We ran rev-vdW-DF2 on CH₂NH₂/Ni(111) (remark: this method missed its lab check) and found that its formation energy relative to CH₄(g), NH₃(g) and H₂(g) is 0.52 eV.
We ran rev-vdW-DF2 on CH₃CNCH₃ on a ScSi(010) surface terminated by both Sc and Si atoms (indexed with c < a < b) (remark: this method missed its lab check; the program warned about an electronic state) and found that its formation energy relative to CH₄(g), NH₃(g) and H₂(g) is 2.27 eV.
When H_i near the SiO₂/Si(001) interface in model 2 (5.3 Å into the amorphous SiO2 from interface 1, bonded to 1 O at charge +1, bonded to 1 Si at charge -1, Fermi level at the VBM of Si, against H2 molecules) is calculated with DFT-HSE06 (remark: one site in one model; its depth differs with its charge; not checked against measurements), the E_f (q = -1) is 2.70 eV.
We ran RPBE//rev-vdW-DF2 on CH₂CH₂I/Mo(110) (remark: the same calculation in rev-vdW-DF2 missed its lab check; some starts fell apart, so it may be short-lived) and found that its formation energy relative to CH₄(g), HI(g) and H₂(g) is 1.88 eV.
We ran DFT-HSE06 on an N vacancy close to the interface between SiO₂ and the underlying Si₃N₄ (6.2 Å from interface 2 on the amorphous Si₃N₄ side, bonded to 3 Si atoms, E_F at the valence-band top of amorphous Si₃N₄, relative to molecular N₂) (remark: one site in one model; not checked against measurements) and found that its E_f (q = +2) is 1.66 eV, its E_f (q = 0) is 3.96 eV, its E_f (q = -1) is 6.70 eV, its E_f (q = -2) is 9.98 eV and its E_f (q = -3) is 13.21 eV.
We ran rev-vdW-DF2 on AlH3I adsorbed on Al/Sc-terminated Al3Sc(111) (remark: this method missed its lab check; a pose with a barely broken bond is lower; some starts fell apart, so it may be short-lived) and found that its formation energy with Al(s), HI(g) and H₂(g) as reference states is -1.63 eV.
We ran rev-vdW-DF2 on Co(CH₃CH(CH₂)NC(CH₃)NCH(CH₃)CH₃) adsorbed at the Co/Si-terminated (100) face of CoSi (remark: this method missed its lab check) and found that its E_f (vs. Co(s), CH₄(g), NH₃(g), H₂(g)) is 5.68 eV.
When atomic Co adsorbed on Si-terminated CoSi2(111) precovered with 2.7 Co per nm² (slab cell with a surface area of 1.12 nm²) is calculated with r2SCAN+rVV10//rev-vdW-DF2 (remark: the same calculation in rev-vdW-DF2 missed its lab check on clean surfaces; may include the slab's own magnetism), the formation energy relative to Co(s) is 0.19 eV and the weakening of adsorption relative to the clean surface (positive if weaker) is 0.47 eV.
We ran HISS on interstitial H near the a-HfO₂/a-SiO₂ interface (4.0 Å from interface 2 in a-SiO₂, bonded to 1 O for q = +1 and to 1 Si for q = -1, E_F at the VBM of a-HfO₂, relative to H₂ molecules) (remark: one site in one model; includes a wider rearrangement of the stack; its depth differs with its charge; not checked against measurements) and found that its E_f (q = -1) is 6.02 eV.
We ran DFT-HSE06 on interstitial O in a non-crystalline In-Ga-Zn mixed oxide (In:Ga:Zn = 1:4:1 by moles of metal) (at a site where it rests at charge 0 as a peroxide ion, with O bonded to In at 2.17 Å, In at 2.23 Å, and O bonded to Ga at 1.93 Å, Ga at 2.02 Å, Fermi level at the conduction band minimum, against ½O2) (remark: a learned potential made the glass; not checked against measurements, and a related check on crystals missed; one site in one model) and found that its E_f (q = 0) is 0.97 eV and its E_f (q = -2) is -1.26 eV.
We ran DD-PBE0 on an interstitial N2 molecule in amorphous In-Ga-Zn oxide (In:Ga:Zn = 1:2:1) (at a site beside a void where it rests at charge 0 as an N2 molecule, with N bonded to In at 2.53 Å, and N bonded to In at 2.50 Å, Fermi level at the conduction band minimum, against N2 gas) (remark: a learned potential made the glass; not checked against measurements; without dispersion; one site in one model) and found that its E_f (q = 0) is 0.92 eV.
When CHC on I/Ir(111) at an I precoverage of 3.9 atoms/nm² (slab cell with a surface area of 1.03 nm²) is calculated with optB88-vdW//rev-vdW-DF2 (remark: the same calculation in rev-vdW-DF2 missed its lab check on clean surfaces), the formation energy relative to CH₄(g) and H₂(g) is 3.17 eV and the weakening of adsorption relative to the clean surface (positive if weaker) is 0.55 eV.
When CH₃CHOH adsorbed on Rh(111) with a precoverage of 9.9 CO nm⁻² (slab cell with a surface area of 1.01 nm²) is calculated with rev-vdW-DF2 (remark: this method missed its lab check on clean surfaces; includes a transfer of charge that depends on the cell, and is probably overstated), the formation energy relative to CH₄(g), H₂O(g) and H₂(g) is 1.23 eV.
We ran HISS on substitutional F on the O site in amorphous In-Ga-O (In:Ga = 2:1) (site: O, original coordination: 2 Ga (1.86, 1.94 Å) + 1 In (2.26 Å), Fermi level: CBM, reference states: ½F₂ and ½O₂) (remark: a learned potential made the glass; not checked against measurements; one site in one model; includes a lasting rearrangement of the glass) and found that its E_f (q = -1) is 1.43 eV.
We ran RPBE//rev-vdW-DF2 on CoCp adsorbed on Co(0001) (remark: the same calculation in rev-vdW-DF2 missed its lab check) and found that its formation energy with Co(s), CH₄(g) and H₂(g) as reference states is 6.48 eV.
We ran r2SCAN+rVV10//rev-vdW-DF2 on IrCl adsorbed on the Al/Ir-terminated IrAl(110) surface (remark: the same calculation in rev-vdW-DF2 missed its lab check) and found that its formation energy with Ir(s), HCl(g) and H₂(g) as reference states is 0.11 eV.
We ran RPBE//rev-vdW-DF2 on Nb(CH₃NCH₂) surface species on a NbSi₂(10-12) slab with silicon termination (remark: the same calculation in rev-vdW-DF2 missed its lab check) and found that its E_f (vs. Nb(s), CH₄(g), NH₃(g), H₂(g)) is 1.94 eV.
When a N₂ molecule at an interstitial site in amorphous InGaZnO with an In:Ga:Zn ratio of 1:3:2 (adjacent to a void, where the charge 0 state is an N₂ molecule with no metal bound to either N, Fermi energy at the conduction band edge, relative to gaseous N₂) is calculated with DFT-r2SCAN (remark: a learned potential made the glass; not checked against measurements; without dispersion; one site in one model), the E_f (q = 0) is 0.66 eV.
When interstitial C near the interface of SiO2 on 4H-SiC(11-20) (4.7 Å into the amorphous SiO2 from interface 1, bonded to 2 O + 1 Si at charge +2, bonded to 1 O + 2 Si at charge -2, Fermi level at the VBM of 4H-SiC, against graphite) is calculated with DFT-HSE06 (remark: one site in one model; includes a wider rearrangement of the stack; not checked against measurements), the E_f (q = 0) is 4.62 eV.
When CH₃C(C)CHC(C)CH₃ on O/Ru(0001) at an O precoverage of 9.8 atoms/nm² (slab cell with a surface area of 1.02 nm²) is calculated with r2SCAN+rVV10//rev-vdW-DF2 (remark: the same calculation in rev-vdW-DF2 missed its lab check on clean surfaces), the formation energy relative to CH₄(g) and H₂(g) is 6.73 eV and the weakening of adsorption relative to the clean surface (positive if weaker) is 1.49 eV.
We ran RPBE//rev-vdW-DF2 on CCC adsorbed on the Ni/Si-terminated NiSi(111) surface (remark: the same calculation in rev-vdW-DF2 missed its lab check) and found that its formation energy relative to CH₄(g) and H₂(g) is 6.34 eV.
When an O vacancy near the interface of amorphous Al2O3 on amorphous InGa3Zn2O8 (4.0 Å into the amorphous InGa3Zn2O8 from interface 1, at a site bonded to 2 Ga + 1 In, Fermi level at the VBM of amorphous InGa3Zn2O8, against O2 molecules) is calculated with DFT-r2SCAN (remark: one site in one model; not checked against measurements), the E_f (q = +1) is 2.83 eV and the E_f (q = 0) is 4.07 eV.
When an O vacancy near the interface of Al2O3 on Si(001) (5.4 Å into the amorphous Al2O3 from interface 1, the upper (001) face of Si against Al2O3, at a site bonded to 4 Al, Fermi level at the VBM of Si, against O2 molecules) is calculated with HISS (remark: one site in one model; not converged with the cell's size; a lower structure may be missing; not checked against measurements), the E_f (q = +2) is 3.36 eV.
We ran RPBE//rev-vdW-DF2 on cyclo[CH(O)CH₂CHCHCHCH₂CH₂CH](ads) on Cu(111) (remark: the same calculation in rev-vdW-DF2 missed its lab check) and found that its formation energy relative to H₂O(g), CH₄(g) and H₂(g) is 12.27 eV.
When SiHCl2 adsorbed on Si-terminated MnP-type RhSi(011) (axes b < a < c) is calculated with optB88-vdW//rev-vdW-DF2 (remark: the same calculation in rev-vdW-DF2 missed its lab check; some starts fell apart, so it may be short-lived), the formation energy relative to HCl(g), SiH₄(g) and H₂(g) is -3.02 eV.
We ran DFT-r2SCAN on the self-trapped-hole peroxide state (q = +2) in a-In-Ga-Zn-O with In:Ga:Zn = 10:1:1 (location: within a few Å of O (VBM site), original bonds: In 2.04 Å, In 2.06 Å, In 2.11 Å, Fermi level: CBM, reference: defect-free film) (remark: a learned potential made the glass; not checked against measurements, and a related check on crystals missed; one site in one model) and found that its E_f (q = +2) is 1.79 eV.
We ran optB88-vdW//rev-vdW-DF2 on adsorbed CH on the Si termination of C49-TiSi₂(021) (indexed with a < c < b) (remark: the same calculation in rev-vdW-DF2 missed its lab check) and found that its formation energy relative to CH₄(g) and H₂(g) is 0.67 eV.
When interstitial F in a non-crystalline In-Ga-Zn mixed oxide (In:Ga:Zn = 2:1:3 by moles of metal) (site where it relaxes to a fluoride ion in the -1 charge state, d(F–In) = 2.15, 2.17, 2.62 Å, E_F = E_C, μ_F = ½E(F₂)) is calculated with DFT-HSE06 (remark: a learned potential made the glass; not checked against measurements; one site in one model), the E_f (q = -1) is -3.42 eV.
When interstitial F in a non-crystalline In-Ga-Zn mixed oxide (In:Ga:Zn = 2:3:1 by moles of metal) (fluoride site at q = -1, F–In bond lengths 2.22 and 2.29 Å, Fermi level at the CBM, referenced to ½F₂) is calculated with DFT-r2SCAN (remark: a learned potential made the glass; not checked against measurements; one site in one model), the E_f (q = -1) is -3.69 eV.
We ran DFT-r2SCAN on the oxygen vacancy (V_O) close to the interface of arsenic-terminated In₀.₅Ga₀.₅As(001) with Al₂O₃ (1.0 Å into the amorphous Al2O3 from interface 1, the upper As-terminated (001) face of In0.5Ga0.5As against Al2O3, at a site bonded to 3 Al, Fermi level at the VBM of In0.5Ga0.5As, against O2 molecules) (remark: one site in one model; includes a wider rearrangement of the stack; not converged with the cell's size; not checked against measurements) and found that its E_f (q = 0) is 4.99 eV.
When substitutional Cl on the O site in amorphous In-Zn-O (In:Zn = 1:1) (O position with first-shell In at 2.08, 2.12, 2.15 Å in the undefected host, E_F at the CB minimum, (1/2)Cl₂ and (1/2)O₂ as energy references) is calculated with HSE06 (relaxed in HSE06) (remark: a learned potential made the glass; not checked against measurements; one site in one model; may include the glass's own relaxation), the E_f (q = -1) is 2.37 eV.
We ran HISS on a water interstitial (H2O or 2 OH) in a-InGaZnO₄ (low density, 4.75 g cm⁻³) (at a site beside a void where it rests at charge 0 as two hydroxyls, with O bonded to Zn at 2.00 Å, In at 2.30 Å, In at 2.51 Å, and O bonded to Zn at 2.01 Å, In at 2.19 Å, Fermi level at the conduction band minimum, against water vapour) (remark: a learned potential made the glass; not checked against measurements, and a related check on crystals missed; without dispersion; one site in one model) and found that its E_f (q = 0) is -0.90 eV.